First-principles data

Formula  Space group  Method  Mean Bader charge (Mo) [e]  Mean Bader charge (P) [e]
Mo4P3  Pnma  DFT (r2SCAN)  0.72  -0.97